First-principles data

Formula, Case, Method, Remark, Harmonic frequency ω [cm-1]
α-cristobalite SiO2(101) surface with 4.9 single silanol groups per nm², "band of the O-H stretch of OH bonded to Si (one mode per cell) at the reacting site after the step O-HfCl3* + glycol → O-HfCl2(OCH2CH2OH)* + HCl (earlier: HfCl4 binds at O-H and loses Cl as HCl), simulation cell of 1.6 nm²", rev-vdW-DF2, such values missed their lab check in r2SCAN+rVV10; the product may have lower forms, 3671